Simulation summary

TiSSe, 2D slab, on the lattice of HfSSe by DFT (PBEsol) (remark: doubtful: the gap is so narrow that the bands may be inverted) → effective mass of electrons 1.04 mₑ
ZrPtSSe3 (Pm) by DFT (LDA) (remark: doubtful: the gap is so narrow that the bands may be crossed or inverted) → computed band gap E$_g$ 0.1 eV
CuVI$_2$F (#10) by DFT (PBEsol) → DOS near E$_F$ (about ±0.2 eV) 0.612 states/eV per atom, spin polarization around the Fermi energy 89.61 %, largest on-site spin moment 2.414 μ_B
C (#227) by PET-MAD-S 1.6 (machine-learned potential) (remark: without LO-TO splitting) → top zone-centre optical mode 1264 cm^-1 [measured: highest zone-centre phonon = 1332 cm⁻¹ (diamond, single crystal, T2g, Raman)]